[RPBE] Co at a Ni site of the [11̄0] Σ9 (221) symmetric tilt grain boundary in NiAl with the CsCl structure, one solute atom per 0.74 nm² (remark: not checked against measurements): min E_seg vs. substitutional solute in bulk NiAl (E_seg < 0: segregation favored) = 0.06 eV